Compound; Symmetry; System; Method; Remark; Result
diffusion of the pair of substitutional W and a vacancy on Rh sites in bulk CsCl-type RhAl; -; -; PBEsol; not checked against measurements; energy barrier for migration 3.74 eV
unmodified AlN (10-10) surface; -; ordered monolayer of the thiol C11H24OS (R-SH → RS* + H*, R = 11-hydroxyundecyl, H* on a surface anion), coverage 3.24 molecules nm⁻², 1 per surface cell; BEEF-vdW on rev-vdW-DF2 geometries; not checked against measurements; ΔE_rxn per molecule (vs uncoated surface + gas, negative if favourable) -3.56 eV
bond cleavage in Si3H8* yielding SiH3SiH2SiH2* and H* on the Co/Si-terminated (100) facet of CoSi decorated with Si adatoms at 13.7 nm⁻²; -; slab cell with a surface area of 1.17 nm²; optB88-vdW//rev-vdW-DF2; "the same calculation in rev-vdW-DF2 missed its lab check on clean surfaces' barriers; it binds differently on the clean surface; the clean surface's value is doubtful"; ETS(covered) − ETS(clean), both relative to the gas phase 3.02 eV
amorphous indium-gallium oxide (1:5 In:Ga); -; "O atom (bonded to 1 In and 2 Ga; 2.77 Å from the defect) at an O vacancy (charge 0; the missing O was bonded to 3 Ga; nearest metals Ga at 1.4 Å, Ga at 1.6 Å, Ga at 2.8 Å, Ga at 3.2 Å and Ga at 3.4 Å)"; r2SCAN; "not checked against measurements; a learned potential made the glass; with the core hole its sign may differ"; "initial-state oxygen 1s core-electron binding energy minus its mean value in the film without defects -0.22 eV; ΔEB(O 1s, initial state) with respect to the same site in the defect-free cell -0.29 eV"
reaction iPr-amd* → CH3CH(CH3)NC(CH2)NCH(CH3)CH3* + H* on Al/Cu-terminated η2-CuAl(001) (axes b < c < a); -; iPr-amd: N,N'-diisopropylacetamidinate; harmonic transition-state theory on RPBE//rev-vdW-DF2; -; "log10 of the rate constant of the forward reaction in s⁻¹ at 200 °C -3.9; log10 of the rate constant of the forward reaction in s⁻¹ at 300 °C -1.0; log10 of the rate constant of the forward reaction in s⁻¹ at 400 °C 1.1; log₁₀(k_−1/s⁻¹), reverse step, per site with θ = 1 for each reacting adsorbate, T = 300 °C 5.0"
amorphous Si3N4 surface carrying 4.3 × 10¹⁴ NH2/cm² and 4.3 × 10¹⁴ NH/cm²; -; "band of the antisymmetric N-H stretch of NH2 bonded to Si (the higher in wavenumber of 2 such; one mode per cell) at the reacting site before the step N-H* + SiMe3(NMe2) → N-SiMe3* + HNMe2, 1.2 nm² per periodic cell"; r2SCAN+rVV10; "not checked against measurements; one small patch, and a learned potential made the glass"; IR band intensity per simulation cell (electric field along the surface normal) 3.1 km/mol
uncovered GaAs(110) surface; -; reaction N2H4 → NHNH2* + H* (dissociative adsorption), in-plane supercell area 1.35 nm²; transition-state theory on r2SCAN+rVV10; this method missed its lab check on barriers; "log10 of the number of barrier crossings per second per free site from the gas at 1 Torr, 400 °C -1.4; log10(k/s⁻¹) from the adsorbed state at 100 °C -10.4; log10(k/s⁻¹) from the adsorbed state at 200 °C -5.7; log10(k/s⁻¹) from the adsorbed state at 300 °C -2.6; log10(k/s⁻¹) from the adsorbed state at 400 °C -0.5"
Si(110), with one H on each top Si atom; -; etch step (*Si)(*SiH)2Si(NH2) + HF(g) → (*Si)(*SiH)SiF(NH2) + *SiH2 (HF breaking the Si-Si chain bond), 1.25 nm² cell; transition-state theory on HSE06-D3(BJ)//r2SCAN+rVV10 with a ωB97M-V cluster correction; r2SCAN+rVV10 missed its lab check on barriers; "decadic logarithm of the barrier-crossing frequency per vacant site in s⁻¹ from the gas at 1 Torr and 25 °C -25.3; decadic logarithm of the barrier-crossing frequency per vacant site in s⁻¹ from the gas at 1 Torr and 250 °C -13.4; decadic logarithm of the barrier-crossing frequency per vacant site in s⁻¹ from the gas at 1 Torr and 600 °C -7.0; log10(k/s⁻¹) for barrier crossing from the adsorbed state at 25 °C -22.3; log10(k/s⁻¹) for barrier crossing from the adsorbed state at 250 °C -7.4; log10(k/s⁻¹) for barrier crossing from the adsorbed state at 600 °C 0.5"
H_O in a-InTaO (In:Ta = 5:1); -; averaged over sites; DD-PBE0 + transition-state theory with r2SCAN prefactors; "a learned potential made the glass; not checked against measurements; in r2SCAN it would probably ionise first at some sites"; "log10 hopping rate [s⁻¹], easiest (lowest-Ea) H hop among metals, charge +1, 100 °C -2.8; log10 hopping rate [s⁻¹], easiest (lowest-Ea) H hop among metals, charge +1, 250 °C 1.8; log10 hopping rate [s⁻¹], easiest (lowest-Ea) H hop among metals, charge +1, 400 °C 4.4"
clean (-111)-oriented slab of monoclinic ZrO2; -; ligand transfer O* + PCl3 → O-PCl2* + Cl*, which hands Cl to a top Zr atom (originally bonded to 6 O), 1.33 nm² slab cell; HSE06-D3(BJ)//r2SCAN+rVV10; "not checked against measurements; other bonds change too"; energy change from the separated reactants to the product -3.16 eV
surface reaction Hf(NH2)Br3_ads → Hf(NH2)Br2_ads + Br_ads on HfN(100), Hf/N termination; -; -; optB88-vdW//rev-vdW-DF2; this method puts whole depositions too far uphill; reaction energy for separately adsorbed reactants and products 0.68 eV
the reaction Al(CH3)2Cl* → Al(CH3)2* + Cl* on Rh(100); -; -; optB88-vdW//rev-vdW-DF2; "the same calculation in rev-vdW-DF2 missed its lab check; it probably has a faster way to split"; "barrier height from the adsorbed reactant to the transition state 0.21 eV; transition-state energy referenced to the vapor-phase reactant -1.94 eV"
Si–N bond cleavage by HF2⁻ at Si(NH2)2-NH in the Si(NH2)2NH(SiH2NH)3 ring (silicon nitride cluster model) in aqueous solution; -; with 3 extra explicit water molecules and 1 M etchant, via an associative route other than the lowest route identified; LC-ωPBE-D3(BJ)/SMD//B3LYP-D4; "this method missed its lab check; ωB97M-V's Si-N barriers are far below those from measured etch rates"; ΔG‡ at 25 °C (maximum rise in G from the reactants or any prior minimum) 60.1 kJ mol⁻¹
Mo(110) slab with a p(2×1) array of O adatoms in threefold-coordinated hollows (½ monolayer); -; "O atom (bonded to C and Si, and to Mo of the surface; one of 2 alike) of intact adsorbed Si(OEt)4, surface coverage 0.89 nm⁻²"; PBEsol ΔSCF on r2SCAN+rVV10 geometries; "not checked against measurements; at best metastable, as a reacted form is lower"; core-level O 1s binding-energy shift (relative to O bonded to C and Si in gaseous Si(OEt)4, after adding the adsorbate-free surface's work function) 0.27 eV
adsorbed Al(CH3)3 on the Al-terminated (110) surface of Al3Ti at a preadsorbed Al coverage of 17.1 atoms nm⁻²; -; slab cell with a surface area of 1.4 nm²; rev-vdW-DF2; -; "shortest bond between an Al atom of the adsorbate and an Al atom of the surface 2.71 Å; closest C(ads)–Al(surf) contact 2.17 Å; r_max(Al–C), adsorbate-internal bonds 2.20 Å"
o-HfO2 (Pbcn); -; in-plane cell vectors of the polar phase's (101) plane scaled by +3% biaxial strain, own orientation of lowest energy; PBEsol; not checked against measurements; "pseudocubic short-axis length 4.922 Å; intermediate pseudocubic lattice parameter 5.168 Å; pseudocubic long-axis length 5.684 Å"
a bilayer of H-MoSeTe (Se-Mo-Te from the bottom) on H-MoSeTe (Te-Mo-Se from the bottom) in AbA CbC stacking; -; sites lettered from the bottom, anions in capitals; HSE06 on r2SCAN+rVV10 geometries; not checked against measurements; computed E_gap 1.14 eV
gaseous SiCl3(StBu); -; name: (tert-butanethiolato)trichlorosilane; binary-encounter-Bethe (BEB) theory on G0W0 levels//ωB97X-D3(BJ); this method missed its lab check; maximum total electron-impact ionization cross section 28.1 Å²
reaction Ir(C2H4)2(Cp)* → Ir(C2H4)2* + (Cp)* on Ir(111) precovered with 7.4 O per nm²; -; slab cell with a surface area of 1.61 nm²; harmonic transition-state theory on rev-vdW-DF2; "this method missed its lab check on clean surfaces' barriers; the barrier may be far too high, as the path may not begin at the reactant's lowest pose; DFT didn't follow the whole path; may be too fast, as any rise to the separated fragments isn't counted"; "log10 of the rate constant of the forward reaction in s⁻¹ at 200 °C -4.0; log10 of the rate constant of the forward reaction in s⁻¹ at 300 °C -1.0; log10 of the rate constant of the forward reaction in s⁻¹ at 400 °C 1.2"
the gas-phase dissociation La(NMe2)2(OH)⁻ → La(NMe2)2 + OH⁻; -; -; ωB97M-V//ωB97X-D3(BJ); not checked against measurements; 0 K dissociation energy 3.82 eV
S out-diffusion at Si-terminated PtSi(011); -; cell axes b < a < c, 1.3 S per nm², starting at the favoured site 2.37–4.73 Å deep and ending at the favoured site ≤ 2.37 Å deep; BEEF-vdW on rescaled rev-vdW-DF2 geometries; "not checked against measurements; metastable, as a structure with a displaced host atom lies lower; the saddle leads to a state with a displaced host atom; not the effective barrier, as the route passes a lower minimum that would trap the atom"; ETS − EIS without zero-point energy 0.49 eV
cubic boron nitride; -; substitutional C on the B site next to a vacant B site, charge 0, spin 1, about Cs symmetry, nucleus: B with 4 N at 1.51 to 1.58 Å, 3.04 Å from the atom with the most spin, mean of 2 alike; HSE06; in a test radical the isotropic part was over 25% off the all-electron value; "isotropic ¹¹B hyperfine coupling constant -8.41 MHz; b(¹¹B) (A∥ = a + 2b) 1.14 MHz"
bilayer of HfSSe (Se-Hf-S from the bottom) on HfSSe (S-Hf-Se from the bottom) with its upper layer shifted 5/12 of the cell's long diagonal from AbC CbA stacking; -; sites lettered from the bottom, anions in capitals, AbC AcB is at 1/3; r2SCAN+rVV10; not checked against measurements; "ΔE vs. AbC AcB stacking 7.32 meV per unit cell; spacing of the atomic planes bounding the van der Waals gap 3.256 Å; dipole potential step (upper vacuum relative to lower vacuum) 43.5 mV"
a-Ga2O3; -; "O atom (bonded to 3 Ga; 2.72 Å from the defect) at an O vacancy holding one H (charge +1; as H on metal; the missing O was bonded to 3 Ga; nearest metals Ga at 1.7 Å, Ga at 1.9 Å, Ga at 2.3 Å, Ga at 3.0 Å and Ga at 3.7 Å)"; HSE06 on r2SCAN geometries; "such values missed their lab check; a learned potential made the glass"; ¹⁷O quadrupolar coupling constant C_Q 4.87 MHz
Ni at the Σ11 (332)[1-10] symmetric tilt grain boundary in fcc Cu; -; one solute atom per 1.20 nm²; PBEsol; only its sign in r2SCAN was checked against measurements; Rice-Wang change in cleavage work per impurity atom (negative when embrittling), impurity at its minimum-energy site on either cleaved surface 0.01 eV
polar orthorhombic (Pca21) Hf0.5Zr0.5O2 with Be on 3.12% of the cation sites and compensating vacancies on 1.56% of the O sites; -; (111) film at 0% biaxial strain, one quasi-random Zr16Hf15BeO63 cell, uniform polarization reversal through the tetragonal structure; HSE06 on r2SCAN+rVV10 geometries; "not checked against measurements; the tetragonal structure is distorted"; ferroelectric switching barrier 43.8 meV per formula unit
cassiterite (tin dioxide); -; substitutional Au on the Sn site, charge 0, spin 1/2, about C2h symmetry, nucleus: O with 1 Au at 2.03 Å and 2 Sn at 2.07 to 2.10 Å, 2.03 Å from the atom with the most spin, mean of 2 alike; DD-PBE0 on HSE06 geometries; -; "¹⁷O isotropic hyperfine coupling constant -16.4 MHz; axial component of the ¹⁷O hyperfine tensor, (A∥ − A_iso)/2 -5.57 MHz; nuclear quadrupole coupling constant of ¹⁷O 9.29 MHz; integrated spin magnetization in the atom's Voronoi volume 0.030 electrons"
antimony(III) telluride; -; lattice Te atom given an initial recoil energy, Bi2Te3-type, 3 Sb nearest neighbours, 140 atoms, 0 K, lattice fixed at r2SCAN+rVV10, PKA launched about 3° off [10-10], 64° away from a bonded neighbour, passing 1.8 Å from the Sb atom lying 4.9 Å ahead, one run with an 8.29 eV PKA; HSE06 on r2SCAN geometries; not checked against measurements; total formation energy of the relaxed residual defects 2.95 eV
alpha-Al2O3; R-3c; Tc on Al's site, charge +3, spin 1/2, about C1 symmetry, nucleus: Al with 6 O at 1.79 to 2.11 Å, 2.91 Å from the atom with the most spin; HSE06; the isotropic part lacks core polarization; "principal ²⁷Al hyperfine coupling of smallest magnitude 15.4 MHz; intermediate-magnitude principal component of A(²⁷Al) 15.8 MHz; aluminum-27 A-tensor principal value with the largest magnitude 20.9 MHz"
Ru(acac)3 adsorbed on Al/Ru-terminated RuAl(110); -; acac: acetylacetonate; optB88-vdW//rev-vdW-DF2; the same calculation in rev-vdW-DF2 missed its lab check on binding energies; "adsorption free energy in the harmonic approximation at 200 °C and 10 Pa -2.26 eV; adsorption free energy in the harmonic approximation at 300 °C and 10 Pa -1.88 eV; adsorption free energy in the harmonic approximation at 400 °C and 10 Pa -1.50 eV"
amorphous In-Ga-Zn oxide (In:Ga:Zn = 1:4:1); -; "O atom (bonded to 2 In and 1 Ga; 3.80 Å from the defect) at interstitial H (charge +1; as a hydroxyl; nearest metals Ga at 2.3 Å, Ga at 2.4 Å, Zn at 2.5 Å, Zn at 2.6 Å and Ga at 3.1 Å)"; r2SCAN; "such values missed their lab check; a learned potential made the glass"; "¹⁷O quadrupolar coupling constant C_Q 5.51 MHz; electric field gradient asymmetry parameter 0.26"
inward diffusion of B at γ-TiAl(110) terminated by Al; -; indices of the four-atom cell, 1.5 B atoms/nm², from its most stable site on the surface to that up to 2.15 Å deep; BEEF-vdW + harmonic transition-state theory on rescaled rev-vdW-DF2 geometries and vibrations; not checked against measurements; "log₁₀[k(200 °C)/s⁻¹] 1.2; log₁₀[k(300 °C)/s⁻¹] 3.3; log₁₀[k(400 °C)/s⁻¹] 4.7"